Simulation summary

Crystal & Symmetry & Method & Result \\
\hline
Ba2GeSbTe5 & Cmc21 & r²SCAN+rVV10 & states at the Fermi level per eV per atom of its element (Ba 5d) 0.023; states at the Fermi level per eV per atom of its element (Ge 4s) 0.15; states at the Fermi level per eV per atom of its element (Ge 4p) 0.053; states at the Fermi level per eV per atom of its element (Sb 5s) 0.011; states at the Fermi level per eV per atom of its element (Sb 5p) 0.030; states at the Fermi level per eV per atom of its element (Te 5s) 0.004 \\
Na3LiI4 & Cmmm & r²SCAN+rVV10 & hole mass (along c) 1.4 m_e; hole mass (along b) 1.6 m_e; hole mass (along a) 1.9 m_e \\
Cs$_{3}$Sn$_{2}$I$_{4}$Br$_{3}$ & Imm2, No. 44 & r²SCAN+rVV10 & nearest neighbours (Sn–Br) 2.89 Å; nearest neighbours (Sn–I) 3.06 Å; nearest neighbours (Cs–I) 3.79 Å; nearest neighbours (Cs–Br) 3.93 Å \\
NiCoCm$_{2}$O$_{6}$ & R$\bar{3}$, No. 148 & hybrid DFT (HSE06) & calculated band gap 1.52 eV \\